Calculated properties

HSE06 hybrid DFT gives a Ni atom occupying a Pt lattice site in tetragonal Ta-Pt compound TaPt in P4/nmm (1 of 16 replaced) a density of states within about 0.4 eV of the Fermi level of 0.351 states/eV per atom.

r2SCAN meta-GGA gives a S atom occupying an As lattice site (next to 3 Sb) in rhombohedral BiSbAs2 in R3m (1 of 14 replaced) a density of states within about 0.4 eV of the Fermi level of 0.266 states/eV per atom.

DFT (PBEsol) gives Co2NiPt3Si6 in Pm a density of states within about 0.4 eV of the Fermi level of 0.288 states/eV per atom and an energy of mixing from CoNi2Si3 and CoPt2Si3 in the P21/m structure of 10.39 meV/atom.

r2SCAN+rVV10 predicts that an As atom occupying a Se lattice site (site 8 of 9) in trigonal VPt4SSe9 in P3m1 (1 of 27 replaced) (remark: doubtful: the cells may differ in a second way, such as a distortion that only some of them made, so their differences needn't come from the stated change) has a density of states within about 0.4 eV of the Fermi level of 0.265 states/eV per atom, a spin polarisation near the Fermi level of 39.37 %, a net spin moment of the cell of 4.019 μB and a largest spin moment on one atom of 1.609 μB.

rVV10 gives a neutral Te interstitial in Hf4Se5Te3 in Pm (24-atom cell) a density of states within about 0.4 eV of the Fermi level of 0.163 states/eV per atom.

HSE06 hybrid DFT predicts that Ni substituting for Ir (next to 6 Gd and 3 In) in GdIrIn in P31m (1 in 9) has a density of states within about 0.4 eV of the Fermi level of 0.528 states/eV per atom, a spin polarisation near the Fermi level of 10.76 %, a net spin moment of the cell of 64.81 μB and a largest spin moment on one atom of 7.136 μB.

BLYP predicts that orthorhombic LaPtSi2 (lanthanum platinum silicide) in Cmcm has a density of states within about 0.4 eV of the Fermi level of 0.371 states/eV per atom.

TASK predicts that a Cd atom occupying a Pd lattice site (11-fold site) in trigonal Pd2Si (palladium silicide) in P31m (1 of 18 replaced) has a density of states within about 0.4 eV of the Fermi level of 0.144 states/eV per atom.